- HCl* dissociation to Cl* and H* on the Ru(0001) surface: rev-vdW-DF2 (remark: this method missed its lab check; no saddle was found on the path) barrier along the proposed path, relative to the adsorbed reactant 0.14 eV, apparent activation energy along the proposed path, relative to the reactant in the gas phase -0.22 eV
- elementary step BHI2* + * → BHI* + I* on Mo(321): r²SCAN+rVV10//rev-vdW-DF2 (remark: the same calculation in rev-vdW-DF2 missed its lab check; no saddle, as the path falls straight to the products; further bonds break past the saddle; the top lies below the separated reactants or products) barrier along the proposed path, relative to the adsorbed reactant -0.01 eV, apparent activation energy along the proposed path, relative to the reactant in the gas phase -1.59 eV